At the optB88-vdW level, SrAg2Se2 [P-3m1] (remark: without LO-TO splitting) shows a highest Γ-point phonon frequency of 159 1/cm.
According to WC, cubic ZrTi$_3$C$_4$ [Pm-3m] has an E$_{form}$ of -0.85 eV per atom.
At the LDA level, monoclinic ZnWSe$_4$ [C2/c] shows a calculated band gap of 0.00 eV.
At the r2SCAN+rVV10 level, monoclinic WSn$_3$S$_5$Se$_3$ [Pm] shows a G$_{VRH}$ of 21.37 GPa, a VRH-averaged elastic modulus E of 53.01 GPa and a ν (Hill average) of 0.240.